At the RPBE ΔSCF on r2SCAN+rVV10 geometries level, a surface Ru atom (bonded to O and 9 Ru, and to C of the adsorbate; 1.1 Å below the adsorbate-free surface's top heavy atom; one of 2 alike) beside intact adsorbed C2H2 on O-precovered Ru(0001) (0.25 ML, hcp sites, 2×2) (adsorption density 0.99 nm⁻²) shows a Ru 3d5/2 core-level binding energy relative to EF (calibrated against one experimental peak) of 280.12 eV and a Ru 3d5/2 CLS relative to the substrate component of 0.12 eV.